With optB88-vdW//rev-vdW-DF2, we obtain for RuI adsorbed on Ru(0001) (remark: the same calculation in rev-vdW-DF2 missed its lab check; a pose with a barely broken bond is lower; some starts fell apart, so it may be short-lived) a reaction energy of formation from solid ruthenium, gaseous HI and gaseous H2 of -0.78 eV.
Calculations on CH3N(CH)CH_ads on molybdenum (110) with r²SCAN+rVV10//rev-vdW-DF2 (remark: the same calculation in rev-vdW-DF2 missed its lab check) yield a formation energy referenced to gas-phase CH4, NH3 and H2 of 2.59 eV.